perturbation theory (r2SCAN) gives monoclinic silicon telluride (Cm) (temperature: 600, bands: hse06, carriers: electrons, doping: 19) an ε$_{∞}$ (AMSET input) of 6.5.